Computed values

Task: estimate the r2SCAN meta-GGA result for NaScF4 (P-6) (+1% biaxial strain in the (11-20) plane).
Answer: lattice strain Δd/d0 of the (11-20) planes -1.011 %

Task: estimate the DFT (PBEsol) result for MgCd2S2Se (P3m1) (-0.8% biaxial strain in the (11-20) plane).
Answer: lattice strain Δd/d0 of the (11-20) planes 0.817 %